Computed values

Formula & Symmetry & System & Theory & Electronic density of states near the Fermi level (within about 0.2 eV) [states/eV per atom] & Energy difference ΔE with respect to the unstrained lattice [meV atom⁻¹] & Stress in shear [GPa] \\
\hline
MoB & I41/amd & +2.25% shear strain between [110] and [001] & r2SCAN+SOC & 0.322 & 3.680 & 5.084 \\